Compound, Symmetry, System, Theory, Result
rhombohedral MgSn2WO6, "R3, No. 146", In_Sn, "derived from HSE06, and from the study of a defect (r2SCAN+rVV10, against HSE06's band edges, with one trapped carrier's self-interaction removed)", distance of the dopant's acceptor level from the nearer band edge 0.43 eV
tetragonal Ag20Bi3RhF32, "I-42m, No. 121", -, r²SCAN, formation energy -1.49 eV/atom